Compound, Symmetry, Functional, Average volume per atom [Å3/atom]
orthorhombic LaMg2MnN4, Pmn21, r2SCAN, 13.8